Computed values

Q: What does HSE06 give for BaCdSe<sub>2</sub> (No. 62)?
A: The theoretical E<sub>gap</sub> is 2.07 eV.

Task: estimate the HSE06 result for Bi<sub>3</sub>O<sub>2</sub>SeSCl (No. 107).
Answer: theoretical E<sub>gap</sub> 1.32 eV

Q: What does HSE06 give for ZrNb<sub>2</sub>O<sub>6</sub> (No. 136)?
A: The theoretical E<sub>gap</sub> is 1.15 eV.

Q: What does r2SCAN give for Cu<sub>3</sub>Zn<sub>2</sub>O<sub>5</sub> (No. 12)?
A: The theoretical E<sub>gap</sub> is 1.17 eV.

Q: What does r²SCAN+U give for Ge<sub>3</sub>MoO<sub>6</sub> (No. 206)?
A: The theoretical E<sub>gap</sub> is 2.79 eV.

Q: What does HSE06 give for PbMoO<sub>4</sub> (No. 2)?
A: The theoretical E<sub>gap</sub> is 2.94 eV.

Q: What does r2SCAN give for Re4Mn (R-3m)?
A: The theoretical E<sub>gap</sub> is 0.00 eV.

Task: estimate the r²SCAN+rVV10 result for Al<sub>2</sub>MoSe<sub>4</sub> (No. 2).
Answer: theoretical E<sub>gap</sub> 0.43 eV

Q: What does GW (G0W0 from HSE06) give for K<sub>8</sub>Pb<sub>2</sub>O<sub>7</sub>(O<sub>2</sub>) (No. 1)?
A: The theoretical E<sub>gap</sub> is 4.27 eV.

Task: estimate the r²SCAN+rVV10 result for GaTiSbO<sub>6</sub> (No. 60).
Answer: theoretical E<sub>gap</sub> 2.88 eV

Q: What does r2SCAN give for CaAgTe<sub>2</sub> (No. 1)?
A: The theoretical E<sub>gap</sub> is 0.30 eV.

Task: estimate the HSE06 result for GdLuO<sub>3</sub> (No. 62).
Answer: theoretical E<sub>gap</sub> 6.08 eV

Q: What does QSGW give for B<sub>2</sub>O<sub>3</sub>-II?
A: The theoretical E<sub>gap</sub> is 13.49 eV.
In the lab, B2O3 (amorphous) shows an optical gap of 7.2 eV (UV absorption edge).

Q: What does r2SCAN give for HfFeCu<sub>2</sub> (No. 225)?
A: The theoretical E<sub>gap</sub> is 0.00 eV.

Q: What does HSE06 give for Sr<sub>3</sub>Ca<sub>3</sub>Al<sub>4</sub>Te<sub>2</sub>O<sub>18</sub> (No. 150)?
A: The theoretical E<sub>gap</sub> is 3.79 eV.

Task: estimate the r2SCAN result for Yb<sub>3</sub>Zn<sub>3</sub>Bi<sub>4</sub> (No. 220).
Answer: theoretical E<sub>gap</sub> 0.00 eV

Q: What does r²SCAN+rVV10 give for α-SnO?
A: The theoretical E<sub>gap</sub> is 0.00 eV.
In the lab, SnO (P4/nmm) shows a band gap of 0.7 eV.

Q: What does r2SCAN give for Y<sub>5</sub>Fe<sub>2</sub>Ni (No. 156)?
A: The theoretical E<sub>gap</sub> is 0.00 eV.

Q: What does r2SCAN give for CaV4CoInSi (P4/mbm)?
A: The theoretical E<sub>gap</sub> is 0.00 eV.

Q: What does G0W0 with spin-orbit coupling give for SbBr<sub>3</sub>Cl<sub>6</sub> (No. 2)?
A: The theoretical E<sub>gap</sub> is 3.49 eV.

Task: estimate the r²SCAN+U result for LiMo2O4 (Cc).
Answer: theoretical E<sub>gap</sub> 1.46 eV

Q: What does r2SCAN give for ZnAl<sub>2</sub>Se<sub>4</sub> (No. 112)?
A: The theoretical E<sub>gap</sub> is 2.81 eV.
Experimentally, ZnAl2Se4 (phase not stated) has a band gap of 3.68 eV (single crystal, 10 K, direct, A exciton series limit, E||c, excitonic reflection spectra).

Q: What does HSE06 give for Na<sub>4</sub>MgIn<sub>2</sub>TiSe<sub>2</sub>S<sub>6</sub> (No. 12)?
A: The theoretical E<sub>gap</sub> is 1.79 eV.

Task: estimate the HSE06 result for SiB<sub>2</sub>O<sub>5</sub> (No. 152).
Answer: theoretical E<sub>gap</sub> 8.38 eV